Computed values

Task: estimate the LDA result for iron on the tin site in hexagonal Ni3Sn in No. 194 (substituted fraction x = 1/6).
Answer: density of states within about 0.4 eV of the Fermi energy 0.951 states/eV per atom, spin polarisation in the vicinity of the Fermi level -11.85 %, total spin moment m_s of the cell 4.51 μB and maximum atom-resolved spin moment 2.894 μB

Q: What does HSE06 give for tetragonal CaAuAl in No. 129?
A: The density of states within about 0.4 eV of the Fermi energy is 0.366 states/eV per atom.

Task: estimate the vdW-DF3-opt2 result for a neutral Ti-on-Mo antisite (site 3 of 3) in TiMo3Se8 in Pmm2 (48-atom cell).
Answer: density of states within about 0.4 eV of the Fermi energy 0.502 states/eV per atom

Q: What does MS0 give for cubic Mg4Hf3ZrRh4Ga4 in No. 215?
A: The density of states within about 0.4 eV of the Fermi energy is 0.431 states/eV per atom and the mixing enthalpy with respect to F-43m MgHfRhGa and F-43m MgZrRhGa is -1.257 meV atom⁻¹.